ScRhAl2 (Cmcm) by r²SCAN => volume-normalized absorption cross section of a small nanosphere in water (400–700 nm) 19 μm²/μm³, volume-normalized absorption cross section of a small nanosphere in water (700–1350 nm) 5.6 μm²/μm³
LaCu4Zn2 (I4/mmm) by r²SCAN => volume-normalized absorption cross section of a small nanosphere in water (400–700 nm) 17 μm²/μm³, volume-normalized absorption cross section of a small nanosphere in water (700–1350 nm) 4.9 μm²/μm³
Zn11InGa (C2/m) by r²SCAN => volume-normalized absorption cross section of a small nanosphere in water (400–700 nm) 4.6 μm²/μm³, volume-normalized absorption cross section of a small nanosphere in water (700–1350 nm) 1.3 μm²/μm³
MoFe2B4 (Immm) by r²SCAN => volume-normalized absorption cross section of a small nanosphere in water (400–700 nm) 12 μm²/μm³, volume-normalized absorption cross section of a small nanosphere in water (700–1350 nm) 4.5 μm²/μm³
SrLaPt (Pmmn) by r2SCAN+rVV10 => volume-normalized absorption cross section of a small nanosphere in water (400–700 nm) 40 μm²/μm³, volume-normalized absorption cross section of a small nanosphere in water (700–1350 nm) 6.3 μm²/μm³
Mg3PdGa3Si2 (P-62m) by r²SCAN => volume-normalized absorption cross section of a small nanosphere in water (400–700 nm) 9.3 μm²/μm³, volume-normalized absorption cross section of a small nanosphere in water (700–1350 nm) 3.0 μm²/μm³
Rh2ZrIn (I4/mmm) by r²SCAN => volume-normalized absorption cross section of a small nanosphere in water (400–700 nm) 12 μm²/μm³, volume-normalized absorption cross section of a small nanosphere in water (700–1350 nm) 5.3 μm²/μm³
SrLaAu2Ge2 (Imm2) by r²SCAN => volume-normalized absorption cross section of a small nanosphere in water (400–700 nm) 21 μm²/μm³, volume-normalized absorption cross section of a small nanosphere in water (700–1350 nm) 5.6 μm²/μm³
WCr3 (Fm-3m) by r²SCAN => volume-normalized absorption cross section of a small nanosphere in water (400–700 nm) 6.3 μm²/μm³, volume-normalized absorption cross section of a small nanosphere in water (700–1350 nm) 1.9 μm²/μm³
PtCu5 (Cm) by r²SCAN => volume-normalized absorption cross section of a small nanosphere in water (400–700 nm) 19 μm²/μm³, volume-normalized absorption cross section of a small nanosphere in water (700–1350 nm) 4.4 μm²/μm³
Sr2Pt7Al12 (P-6) by r²SCAN => volume-normalized absorption cross section of a small nanosphere in water (400–700 nm) 19 μm²/μm³, volume-normalized absorption cross section of a small nanosphere in water (700–1350 nm) 4.6 μm²/μm³
La3Cu8Ga3 (C2/m) by r²SCAN => volume-normalized absorption cross section of a small nanosphere in water (400–700 nm) 19 μm²/μm³, volume-normalized absorption cross section of a small nanosphere in water (700–1350 nm) 5.0 μm²/μm³
Cu2Ga3 (C2/c) by r²SCAN => volume-normalized absorption cross section of a small nanosphere in water (400–700 nm) 9.1 μm²/μm³, volume-normalized absorption cross section of a small nanosphere in water (700–1350 nm) 2.6 μm²/μm³
Mg3RhPd2 (P4/mmm) by r²SCAN => volume-normalized absorption cross section of a small nanosphere in water (400–700 nm) 25 μm²/μm³, volume-normalized absorption cross section of a small nanosphere in water (700–1350 nm) 4.5 μm²/μm³
Sm2MgGe2 (P4/mbm) by r²SCAN => volume-normalized absorption cross section of a small nanosphere in water (400–700 nm) 11 μm²/μm³, volume-normalized absorption cross section of a small nanosphere in water (700–1350 nm) 4.5 μm²/μm³
TaSi (Immm) by r²SCAN => volume-normalized absorption cross section of a small nanosphere in water (400–700 nm) 12 μm²/μm³, volume-normalized absorption cross section of a small nanosphere in water (700–1350 nm) 4.1 μm²/μm³